Simulation summary

PdF4 in Fdd2, (100) facet by r2SCAN (remark: perhaps lowered by a distortion) => γ_surf 0.4 J m-2
AcTaO4 in C2/c by r2SCAN => net magnetization 0.0 μ_B/atom
Ag2Ge2RuS5 in P21 by r2SCAN+rVV10 (remark: the magnetic order is undecided) => net magnetization 0.0 μ_B/atom
Sr2RuIO6 in P-1 by r2SCAN => largest local moment 1.36 μB, magnetic polarization J 0.00 T, spin polarization ratio at the Fermi energy (absolute value) 0.00 %, magnetic energy difference ΔE = E_other − E_FM (lowest-energy other order) -97 meV per magnetic atom
Sc7Ni3P3S5 in Pmm2 by r2SCAN => net magnetization 0.0 μ_B/atom
Hf3B in R-3m by r2SCAN => D_calc 12.80 g/cm³, signed distance to the hull of all other phases (positive above) 20 meV atom⁻¹, E_coh 6.70 eV per atom, DOS at the Fermi level 0.55 per eV per atom
Hg2MnF6 in C2/c by r2SCAN+U+rVV10 => largest local moment 3.25 μB, magnetic polarization J 0.00 T, magnetic energy difference ΔE = E_other − E_FM (lowest-energy other order) -10 meV per magnetic atom
VSnAs2 in Cm by r2SCAN+rVV10 => D_calc 6.13 g/cm³, signed distance to the hull of all other phases (positive above) 199 meV atom⁻¹, E_coh 3.81 eV per atom, DOS at the Fermi level 0.18 per eV per atom
Mo3Mn in Fm-3m, (210) facet by r2SCAN => γ_surf 2.8 J m-2
FeHfNS2 in P-3m1 by r2SCAN+rVV10 => D_calc 6.43 g/cm³, signed distance to the hull of all other phases (positive above) 92 meV atom⁻¹, E_coh 5.73 eV per atom, DOS at the Fermi level 0.06 per eV per atom
MnTiTe2 in Pbcn by HSE06+D3 => V/N 23 A^3/atom
chalcopyrite MgSnAs2 in I-42d by r2SCAN+rVV10 => computed band gap 1.0 eV
CuGa3O5 in P1 by a learned potential, on a structure that the potential relaxed and DFT didn't => MLIP-relaxed volume (no DFT relaxation) 12.94 A^3/atom, energy of formation ΔE_f from a machine-learned interatomic potential at the geometry optimized with that potential rather than DFT -1.832 eV per atom, ΔE_MLIP vs. competing phases (MLIP-relaxed, not DFT-relaxed) 170 meV atom⁻¹
NaZnAs in P4/nmm by r2SCAN => V/N 20 A^3/atom
Co5Cu3Be6 in P4/mmm by r2SCAN => formation energy from the elements -0.1 eV per atom
WCu3As4 in P2/m by r2SCAN+rVV10 => D_calc 8.56 g/cm³, signed distance to the hull of all other phases (positive above) 34 meV atom⁻¹, E_coh 4.13 eV per atom, DOS at the Fermi level 0.33 per eV per atom
BiHg3Se4Br in P63mc by r2SCAN+rVV10 => shear elastic modulus 15 GPa, Young's modulus 38 GPa
Zr2Zn2Sn in P4/m by r2SCAN => D_calc 7.45 g/cm³, signed distance to the hull of all other phases (positive above) 142 meV atom⁻¹, E_coh 3.86 eV per atom, DOS at the Fermi level 0.62 per eV per atom
ErFe3N4 in P21 by r2SCAN => V/N 12 A^3/atom
LiNi2Ga3O7 in C2/m by r2SCAN+U => formation energy from the elements -1.3 eV per atom
Fe3Co4 in R-3, (14-50) facet by r2SCAN => WF 4.9 eV
Be4As2Te in P42/nmc by r2SCAN => D_calc 4.38 g/cm³, signed distance to the hull of all other phases (positive above) 31 meV atom⁻¹, E_coh 3.55 eV per atom
Zr2Ge3 in Fdd2 by r2SCAN => D_calc 7.09 g/cm³, signed distance to the hull of all other phases (positive above) 115 meV atom⁻¹, E_coh 5.21 eV per atom, DOS at the Fermi level 0.29 per eV per atom
TiW3Si2 in Fdd2 by r2SCAN => D_calc 12.49 g/cm³, signed distance to the hull of all other phases (positive above) 30 meV atom⁻¹, E_coh 6.66 eV per atom, DOS at the Fermi level 0.62 per eV per atom